{"formula": "two-atom system of uncharged P and Ru in free space", "case": "lowest-energy state found, with respect to the isolated atoms", "xc": "scalar-relativistic LDA", "remark": "not checked against measurements", "interaction energy at a separation of 0.2 Å [eV]": 11772.3, "interaction energy at a separation of 0.25 Å [eV]": 7206.8, "interaction energy at a separation of 0.3 Å [eV]": 4736.0, "interaction energy at a separation of 0.35 Å [eV]": 3296.1, "interaction energy at a separation of 0.4 Å [eV]": 2337.4, "interaction energy at a separation of 0.45 Å [eV]": 1666.1}